| formula | symmetry | functional | result |
|---|---|---|---|
| Au6Zr2Sc | C2/m, No. 12 | r2SCAN meta-GGA | magnitude of CQ(Zr) 14.2 MHz; highest pure quadrupole resonance frequency of zirconium 4.20 MHz |
| ZnLiKO2 | C2/m, No. 12 | r2SCAN meta-GGA | magnitude of CQ(Li) 0.091 MHz; highest pure quadrupole resonance frequency of lithium 0.051 MHz; principal EFG component Vzz at the Zn site 6.99 ×10²¹ V/m²; EFG asymmetry (Zn) 0.06; magnitude of CQ(Zn) 20.6 MHz; highest pure quadrupole resonance frequency of zinc 6.18 MHz |
| NH4VP2O7 | P2_1/c, No. 14 | r2SCAN+U | magnitude of CQ(V) 10.6 MHz; highest pure quadrupole resonance frequency of vanadium 2.26 MHz |
| RhNiTa2 | I4/mmm, No. 139 | r2SCAN meta-GGA | magnitude of CQ(Ni) 5.81 MHz; highest pure quadrupole resonance frequency of nickel 2.91 MHz; principal EFG component Vzz at the Rh site -2.94 ×10²¹ V/m²; EFG asymmetry (Rh) 0.00 |